Simulation summary

crystal, space group, case, functional, remark, result, measured
tetragonal Al3NiMn2, P4/mmm, "(110) facet, 7.8-Å-thick slab", MGGAC, -, net magnetic moment μ 1.1 μB per atom, -
orthorhombic Ni2Ti3Si3, Cmcm, -, r2SCAN+rVV10, -, electronic density of states near the Fermi level (within about 0.4 eV) 0.602 states/eV per atom, -
tetragonal ordered MgSe0.8Te0.2, I-4m2, "(100) facet, 6.4-Å-thick slab", PBEsol, -, ionization potential (IP) 5.4 eV, -
tetragonal Tl6Pd, P4/mmm, -, r2SCAN, -, V/N 28 Å^3/atom, -
trigonal NbTaCN, P3m1, "substitutional chlorine impurity at the nitrogen site (Cl(N)) (site 3 of 3), substitution level 1/12", r2SCAN, -, substitutional energy 4.9 eV, -
tetragonal SnMgK2S4, I-42m, -, HSE06, -, formation enthalpy -1.1 eV per atom, -
monoclinic Zr4SiC2, P2_1/m, "neutral silicon-on-carbon antisite (Si(C)), 28-atom supercell, referenced to the pure elements", PBEsol, -, defect formation energy 1.8 eV, -
CuBSe2, Pna21, "(010) surface, 7.3 Å film", HSE06, -, electron affinity 3.2 eV, -
Cs2MnI6, Fm-3m, -, PET-OMat-S (machine-learned potential), -, Voigt–Reuss–Hill shear modulus 2.93 GPa; polycrystalline Young's modulus (Hill) 7.56 GPa; C11 8.86 GPa; C12 4.62 GPa; C44 3.64 GPa; Hill-averaged Poisson ratio 0.291, -
beta-TaNO, -, -, HSE06, -, calculated band gap 3.1 eV, band gap = 2.5 eV (approximate value)
monoclinic Al5Ga4Zn, P2/m, -, PET-OMat-S (machine-learned potential), without LO-TO splitting, ω_max(Γ) 216 1/cm, -
monoclinic ordered Mo0.5W0.5Ni4, P2/m, -, PET-OMat-S (machine-learned potential), -, elastic Debye temperature θD 351.4 K, -
Fe4Si7Ge, Imm2, -, PBEsol, -, transverse sound velocity vt of the polycrystalline aggregate 3.817 km s⁻¹; elastic Debye temperature θD 519.4 K, -
monoclinic Ta2AlLaO8, Cm, "neutral aluminum self-interstitial (Al(i)), supercell of 24 atoms", PBEsol, -, calculated largest Eg near the Fermi energy 1.934 eV; calculated E_gap (HOMO-LUMO) 0.031 eV, -
rhombohedral Pt3Sc2Mg2, R-3m, -, SevenNet-0 (machine-learned potential), -, bulk modulus B0 94 GPa, -
tetragonal AlIr2Mo, P4/mmm, "substitutional ruthenium impurity at the iridium site (Ru(Ir)), substitution level 1/16", r2SCAN, -, lattice constant a 2.840 Å; c-axis lattice parameter 6.982 Å; average distance from the impurity site to the 12 nearest atoms 2.707 Å; lattice volume change on a per-atom basis -0.077 %, -
AgCuIn4, Cccm, "neutral Ag-on-Cu antisite, 36-atom cell, from the pure elements", r2SCAN, -, defect formation energy -0.1 eV, -
La4Ni3Pb4, R3, -, r2SCAN, -, electronic density of states near the Fermi level (within about 0.4 eV) 0.680 states/eV per atom, -
NiPtBi2O8, P2/m, "Zr substituting for Bi, 1 in 4", TM, doubtful: it includes the strain energy of another functional's geometry, substitutional energy -6.7 eV, -
cubic SiN2, Pa-3, "substitutional cadmium impurity at the silicon site (Cd(Si)), 25% Cd doping", HSE06, "doubtful: the cells may be in different spin or electronic states, so their differences needn't come from the stated change", calculated largest Eg near the Fermi energy 4.090 eV; calculated E_gap (HOMO-LUMO) 0.000 eV, -
RbCu4Se3, P4/mmm, "Au substituting for Cu, 1 in 16", vdW-DF3-opt2, -, electronic density of states near the Fermi level (within about 0.4 eV) 0.484 states/eV per atom, -
Nb8Ta, -, "thin film exposing the (100) face, t ≈ 10 Å, outermost Nb atoms replaced with Cr", r2SCAN, doubtful, electron work function 3.7 eV, -
monoclinic Cr4NbTa3B8, Cm, -, MACE-MPA-0 (machine-learned potential), -, formation enthalpy -0.6 eV per atom, -
triclinic Mo4TaSe10, P1, "2D sheet, 2 ML", MS1, -, electronic density of states near the Fermi level (within about 0.2 eV) 0.323 states/eV per atom, -
monoclinic Sn4PbSe5, C2/m, -, MACE-MPA-0 (machine-learned potential), -, "Voigt–Reuss–Hill shear modulus 20.05 GPa; polycrystalline Young's modulus (Hill) 52.51 GPa; Hill-averaged Poisson ratio 0.310; speed of sound (longitudinal, polycrystalline) 3.383 km s⁻¹; transverse sound velocity vt of the polycrystalline aggregate 1.777 km s⁻¹; elastic Debye temperature θD 194.4 K", -
triclinic LaSrO, P-1, -, vdW-DF2, -, electronic density of states near the Fermi level (within about 0.4 eV) 1.018 states/eV per atom, -
tetragonal CuLiSrO2, P-4m2, -, HSE06, -, V/N 14 Å^3/atom, -
hexagonal TaTi6SiC4, P-6m2, "neutral vacant carbon site (Va(C)) (site 1 of 2), supercell of 48 atoms", r2SCAN, -, average outward relaxation of the first-neighbor shell around the defect 0.062 Å; largest host-atom relaxation distance 0.070 Å, -
Sc4AsS4, I4/m, "Ga substituting for As, 1 in 4", LDA, doubtful: it includes the strain energy of another functional's geometry, substitutional energy 2.1 eV, -
tetragonal AlScGe, P4/nmm, "(100) facet, 15.4-Å-thick slab", r2SCAN, -, electronic density of states near the Fermi level (within about 0.2 eV) 0.520 states/eV per atom, -
tetragonal PtRhSr2N, P4/mmm, "substitutional phosphorus impurity at the nitrogen site (P(N)), substitution level 1/6", vdW-DF, -, electronic density of states near the Fermi level (within about 0.4 eV) 0.398 states/eV per atom, -
monoclinic Sn2Cd2Rb3Cs, Pm, "neutral vacant rubidium site (Va(Rb)) (site 1 of 3), 32-atom supercell, referenced to the pure elements", r2SCAN, -, defect formation energy 1.2 eV, -